DFT results

Hf2Ta2CN3 [Cmmm] by GAM -> volume 11 Å³ per atom
Ir2Cu2Ni [C2/m, monoclinic] by PBEsol (remark: doubtful: it relaxed to a cell whose proportions differ from the given one's by over 8%) -> volume 13 Å³ per atom
Al2Ga2GeSb2Te [C2, monoclinic] by r²SCAN -> volume 28 Å³ per atom
half-Heusler MgPtSb [F-43m] by PBEsol -> volume 21 Å³ per atom